DFT results

According to r2SCAN ΔSCF on r2SCAN+rVV10 geometries, a surface Hf atom (bonded to 6 O, and to C of the adsorbate; 3.2 Å below the adsorbate-free surface's top heavy atom) beside intact adsorbed 1,3-dimethylimidazol-2-ylidene on am-HfO2 with a surface OH concentration of 6.7 per nm² (at a coverage of 0.84/nm²) (remark: its lab check passed, but had no case like this; one small patch, and a learned potential made the glass; less sure for a transition metal in a compound) has a Hf 4f7/2 chemical shift referenced to the substrate's own Hf 4f7/2 line of 0.14 eV, a Hf 4f7/2 CLS in the initial-state approximation, relative to the substrate peak of 0.11 eV and a core-hole screening contribution to the Hf 4f7/2 BE shift relative to the substrate signal of 0.03 eV.
At the r2SCAN-D4//ωB97X-D3(BJ) level, the formation of [GaCl2]⁻ together with rearranged [NC4H8]⁺ by electron impact on GaCl2(NC4H8)(g) (ligand: pyrrolidino) (remark: not checked against measurements) shows a thermodynamic energy threshold E_thr at 0 K of 5.28 eV.